MoSeTe in P6_3mc, isolated sheet, 2-layer stack; HSE06@PBE; calculated direct gap Eg,dir: 1.338 eV
wurtzite ZnO(10-10) surface in P6_3mc, 14.2 Å thin film; PBE+D3; calculated direct gap Eg,dir: 0.828 eV; vs expt.: bulk ZnO (P63mc): band gap = 3.25 eV
Li2HOI(001) surface in Pnma, 9.7 Å thin film; PBE+D4; calculated direct gap Eg,dir: 3.879 eV
Sn3Ge5S3Se5 in Pm; HSE06@PBE; calculated direct gap Eg,dir: 1.098 eV
Sr2F3Cl(11-20) surface in R3m, 4.2 Å thin film; PBE0@PBE; calculated direct gap Eg,dir: 7.252 eV
Al2PSb in P3m1; r2SCAN+D3(BJ); calculated direct gap Eg,dir: 0.733 eV
BeCdSn2P4(100) surface in I-4, 8.5 Å thin film; r²SCAN; calculated direct gap Eg,dir: 1.120 eV
K4NaCl5 in C2/m; HSE; calculated direct gap Eg,dir: 6.338 eV